{"compound": "amorphous InGaO_x (In/Ga = 1/5)", "system": "O atom (bonded to 3 Ga at 1.85 to 2.03 Å), defect-free, quenched sample 3", "method": "r2SCAN with semicore states", "remark": "such values missed their lab check; a learned potential made the glass", "quadrupole coupling C_Q of ¹⁷O [MHz]": 5.10}
{"compound": "amorphous mixed oxide of indium, gallium and zinc in the atomic proportions 1:4:1", "system": "O atom (of a hydroxyl; neighbours Ga at 2.08 Å (which has 5 O), In at 2.18 Å (5 O), In at 2.38 Å (6 O); H at 0.989 Å; 0.99 Å from the defect) at interstitial H (charge +1; as a hydroxyl; nearest metals Ga at 2.4 Å, Zn at 2.5 Å, In at 2.6 Å, In at 2.8 Å and Zn at 3.4 Å)", "method": "DFT-r2SCAN", "remark": "such values missed their lab check; a learned potential made the glass", "quadrupole coupling C_Q of ¹⁷O [MHz]": -5.22, "field-gradient asymmetry η": 0.42}
{"compound": "amorphous mixed oxide of indium, gallium and zinc in the atomic proportions 4:1:1", "system": "O atom (bonded to 3 In at 2.07 to 2.23 Å), defect-free, quenched sample 6", "method": "r2SCAN with semicore states", "remark": "such values missed their lab check; a learned potential made the glass", "quadrupole coupling C_Q of ¹⁷O [MHz]": 4.08}
{"compound": "amorphous InGaZnO4 of low density (4.75 g/cm³)", "system": "O atom (bonded to 2 In and 1 Ga; 3.32 Å from the defect) at an O vacancy holding one H (charge +1; as H on metal; the missing O was bonded to 2 In and 1 Ga; nearest metals Ga at 1.7 Å, In at 2.2 Å, In at 2.3 Å, Ga at 3.0 Å and Zn at 3.1 Å)", "method": "LAK on r2SCAN geometries", "remark": "such values missed their lab check; a learned potential made the glass; the sign means little, as η is near 1", "quadrupole coupling C_Q of ¹⁷O [MHz]": -4.20}
{"compound": "Ga2O3 with an amorphous structure", "system": "O atom (bonded to 3 Ga; 2.69 Å from the defect) (the higher in coupling of 2 such) at an O vacancy (charge +2; the missing O was bonded to 3 Ga; nearest metals Ga at 1.9 Å, Ga at 2.4 Å, Ga at 2.7 Å, Ga at 3.0 Å and Ga at 3.2 Å)", "method": "HSE06 on r2SCAN geometries", "remark": "such values missed their lab check; a learned potential made the glass", "quadrupole coupling C_Q of ¹⁷O [MHz]": 6.51}
{"compound": "amorphous InZnO_x (In/Zn = 1/3)", "system": "O atom (bonded to 2 In and 1 Zn; 2.14 Å from the defect) at an O vacancy (charge +2; the missing O was bonded to 1 In and 3 Zn; nearest metals Zn at 2.3 Å, Zn at 2.3 Å, Zn at 2.5 Å, In at 2.5 Å and Zn at 3.1 Å)", "method": "DFT-r2SCAN", "remark": "such values missed their lab check; a learned potential made the glass; includes a lasting rearrangement of the glass", "quadrupole coupling C_Q of ¹⁷O [MHz]": 3.83, "field-gradient asymmetry η": 0.70}
{"compound": "amorphous Ga-Zn oxide (Ga:Zn = 1:1)", "system": "O atom (bonded to 2 Ga and 1 Zn; 2.68 Å from the defect) at interstitial H (charge -1; as H on metal; nearest metals Ga at 1.6 Å, Zn at 1.7 Å, Zn at 2.7 Å, Ga at 2.7 Å and Ga at 3.2 Å)", "method": "LAK on r2SCAN geometries", "remark": "such values missed their lab check; a learned potential made the glass; usually not the lowest form at this charge; includes a lasting rearrangement of the glass", "quadrupole coupling C_Q of ¹⁷O [MHz]": 5.22}
{"compound": "amorphous mixed oxide of indium, gallium and zinc in the atomic proportions 3:1:1", "system": "O atom (bonded to 3 In and 1 Ga at 1.84 to 2.48 Å), defect-free, quenched sample 5", "method": "LAK on r2SCAN geometries", "remark": "such values missed their lab check; a learned potential made the glass", "quadrupole coupling C_Q of ¹⁷O [MHz]": 3.07}
{"compound": "amorphous In-Zn oxide (In:Zn = 1:5)", "system": "O atom (bonded to 2 In and 2 Zn; 3.30 Å from the defect) at an O vacancy holding two H (charge 0; as two H on metals; the missing O was bonded to 4 Zn; nearest metals Zn at 1.9 Å, Zn at 1.9 Å, Zn at 2.3 Å, Zn at 2.4 Å and Zn at 3.1 Å)", "method": "HSE06 on r2SCAN geometries", "remark": "such values missed their lab check; a learned potential made the glass", "quadrupole coupling C_Q of ¹⁷O [MHz]": -2.47}
{"compound": "amorphous GaZnO_x (Ga/Zn = 5/1)", "system": "O atom (bonded to 2 Ga and 1 Zn; 2.65 Å from the defect) at an O vacancy (charge 0; the missing O was bonded to 2 Ga and 1 Zn; nearest metals Ga at 1.4 Å, Ga at 1.6 Å, Zn at 2.3 Å, Ga at 2.8 Å and Ga at 3.2 Å)", "method": "LAK on r2SCAN geometries", "remark": "such values missed their lab check; a learned potential made the glass", "quadrupole coupling C_Q of ¹⁷O [MHz]": 5.72}
{"compound": "amorphous mixed oxide of indium, gallium and zinc in the atomic proportions 2:1:3", "system": "O atom (bonded to 1 In and 3 Zn; 3.31 Å from the defect) at an O vacancy (charge +2; the missing O was bonded to 2 In and 1 Zn; nearest metals Zn at 2.3 Å, In at 2.3 Å, In at 2.8 Å, In at 3.1 Å and In at 3.2 Å)", "method": "DFT-r2SCAN", "remark": "such values missed their lab check; a learned potential made the glass", "quadrupole coupling C_Q of ¹⁷O [MHz]": -1.60, "field-gradient asymmetry η": 0.88}
{"compound": "amorphous In-Ga-Zn oxide (In:Ga:Zn = 2:3:1)", "system": "O atom (bonded to 1 In and 2 Ga at 1.82 to 2.26 Å) (the higher in coupling of 2 such), defect-free, quenched sample 3", "method": "LAK on r2SCAN geometries", "remark": "such values missed their lab check; a learned potential made the glass", "quadrupole coupling C_Q of ¹⁷O [MHz]": 4.57}